[r2SCAN] SrFeRhSi2 (space group I-4m2): mean spins with what they induce (Fe) = 1.69 μB
[r2SCAN+U] monoclinic ZnPuF₅ (space group C2/c, No. 15): mean Bader charge (Zn) = 1.54 e, mean Bader charge (Pu) = 2.36 e, mean Bader charge (F) = -0.78 e
[r2SCAN] orthorhombic NaLiPo (space group Pnma, No. 62): r2SCAN gap without the coupling = 1.95 eV
[r2SCAN] Y5RhIr4 (space group P4/mmm): resistivity times mean free path along worst axis = 38.8 ×10⁻¹⁶ Ω m²
[r2SCAN] ZnGaAl4 (space group Cmcm): plasma frequency = 8.40 eV, rms Fermi velocity = 11.2 ×10⁵ m/s, resistivity times mean free path = 8.17 ×10⁻¹⁶ Ω m², lowest plasma frequency = 8.17 eV, highest plasma frequency = 8.69 eV, resistivity times mean free path along best axis = 7.57 ×10⁻¹⁶ Ω m²
[r2SCAN] orthorhombic Nb₃RuB₇ (space group Cmcm, No. 63): mean Bader basin volume (Nb) = 12.1 Å³, mean Bader basin volume (Ru) = 12.3 Å³, mean Bader basin volume (B) = 8.0 Å³
[HSE06] cubic Ba₂BiAlO₆ (space group Fm-3m, No. 225): calculated least direct gap = 1.19 eV, calculated band gap with spin-orbit coupling = 1.23 eV, calculated least direct gap with spin-orbit coupling = 1.23 eV
[r2SCAN+rVV10 shifted to the HSE06 gap] monoclinic calcium tetrafluoroborate (Ca(BF₄)₂) (space group C2/m, No. 12): refractive index at long wavelengths = 1.40, electronic permittivity = 1.95, refractive index at 589 nm = 1.40, birefringence at long wavelengths = 0.020, birefringence at 589 nm = 0.020, Abbe number = 150; vs measured: Ca(BF4)2 (Pbca): refractive index = 1.36 (single crystal, at 589 nm, middle principal value), size of the birefringence = 0.002 (single crystal, at 589 nm)
[r2SCAN] HfTiFeRu (space group P4mm): field gradient Vzz (Ti) = -0.02 ×10²¹ V/m², field gradient Vzz (Fe) = -0.16 ×10²¹ V/m², field gradient's asymmetry (Fe) = 0.00, field gradient Vzz (Ru) = 1.04 ×10²¹ V/m², field gradient's asymmetry (Ru) = 0.00, quadrupole coupling size (Ru) = 11.5 MHz
[r2SCAN] orthorhombic EuPdCd (space group Pnma, No. 62): reflectance (450 nm) = 49 %, reflectance (550 nm) = 53 %, reflectance (633 nm) = 57 %, reflectance (650 nm) = 57 %
[r2SCAN+U shifted to the HSE06 gap] Na2CeCoF8 (space group P2/m): refractive index at long wavelengths = 1.61, electronic permittivity = 2.60, refractive index at 589 nm = 1.75, birefringence at long wavelengths = 0.137, birefringence at 589 nm = 0.423, onset of direct absorption at 1 per μm = 2.03 eV
[r2SCAN] tetragonal Y₂RuGa₈ (space group P4/mmm, No. 123): bulk modulus = 86 GPa
[r2SCAN] orthorhombic Nb₃MoIr₄ (space group Pmmm, No. 47): electrons per atom (filled shells, Nb 4d) = 4.2, band centre from the Fermi level (filled shells, Nb 4d) = -2.86 eV, electrons per atom (filled shells, Mo 4d) = 5.2, band centre from the Fermi level (filled shells, Mo 4d) = -2.70 eV, electrons per atom (filled shells, Ir 5d) = 7.9, band centre from the Fermi level (filled shells, Ir 5d) = -3.29 eV
[r2SCAN] Pt6InSb (space group P4/mmm): field gradient Vzz (In) = 0.60 ×10²¹ V/m², field gradient's asymmetry (In) = 0.00, quadrupole coupling size (In) = 11.2 MHz, highest NQR line (In) = 1.86 MHz, field gradient Vzz (Sb) = 0.09 ×10²¹ V/m², field gradient's asymmetry (Sb) = 0.00
[r2SCAN+rVV10] monoclinic Ba₃Mg₂P₄ (space group C2/m, No. 12): interband ε2 (0.5 eV) = 0.26, interband ε2 (0.75 eV) = 0.40, interband ε2 (1 eV) = 0.39, interband ε2 (1.25 eV) = 0.44, interband ε2 (1.5 eV) = 0.84, interband ε2 (2 eV) = 2.5
[r2SCAN] tetragonal CuMgF₄ (space group I4/mcm, No. 140): electron density of states mass = 47 m_e, effective density of conduction states at 300 K = 8.1e+21 per cm³, distance to the next conduction band of its spin = 0.00 eV, hole mass = 22 m_e, hole density of states mass = 14 m_e, effective density of valence states at 300 K = 1.3e+21 per cm³